| formula | space group | functional | largest longitudinal piezoelectric stress constant [C/m²] | largest longitudinal piezoelectric charge coefficient [pC/N] | highest piezoelectric d constant for shear deformation [pC/N] | magnitude of the hydrostatic piezoelectric strain constant [pC/N] | max. longitudinal piezo voltage constant g [mV m/N] | maximum thickness-mode electromechanical coupling coefficient k_t² [%] |
|---|---|---|---|---|---|---|---|---|
| triclinic In2SnSe5 | P1 | r2SCAN+rVV10 and r2SCAN | 0.41 | 15.8 | 28.9 | 3.5 | 163 | 3.4 |
| half-Heusler HfRhAs | - | DFT (r2SCAN) | 0.32 | 2.1 | 3.6 | 0.0 | 11.2 | 0.2 |
| tetragonal Ba4BiSbO | I4mm | r2SCAN+rVV10 and r2SCAN | 0.60 | 13.4 | 11.8 | 6.8 | 83.3 | 4.1 |
| tetragonal Mg4MnTe4S | I-4 | r2SCAN+rVV10 and HSE06 | 0.18 | 4.5 | 7.9 | 0.0 | 68.3 | 0.7 |
| orthorhombic lithium thioantimonite (Li3SbS3) | Pna21 | DFT (r2SCAN) | 0.28 | 6.9 | 11.4 | 0.2 | 45.2 | 0.9 |
| HfGeS4 | Cmc21 | r2SCAN+rVV10 and r2SCAN | 0.06 | 2.0 | 4.0 | 0.4 | 31.4 | 0.2 |
| rhombohedral CaGe(SO4)3 | R3c | DFT (r2SCAN) | 0.25 | 3.5 | 3.7 | 2.4 | 60.0 | 1.2 |
| MgZnS2 | Pmc21 | DFT (r2SCAN) | 0.39 | 5.6 | 8.5 | 0.2 | 79.0 | 1.9 |